Simulation summary

Formula; Symmetry; Theory; Elastic constant (C11) [GPa]; Elastic constant (C12) [GPa]; Elastic constant (C13) [GPa]; Elastic constant (C33) [GPa]; Elastic constant (C44) [GPa]; Elastic constant (C14) [GPa]
Zn2Au4AgSi; R-3m, No. 166; DFT-r2SCAN; 161; 121; 92.7; 99.4; 7.5; 3.5